Computed values

Cu2CdGeSe2S2 in C2 by r2SCAN meta-GGA => shear modulus of elasticity 27 GPa, E-modulus 72 GPa
Sc2Zr3Ge4 in P21/c by r2SCAN meta-GGA => shear modulus of elasticity 62 GPa, E-modulus 158 GPa